Computed values

Calculations on the (100) AlSnS2 surface [I4/mcm, #140] (thickness t = 11.7 Å) with r2SCAN meta-GGA (remark: doubtful) yield a work function Φ of 4.3 eV.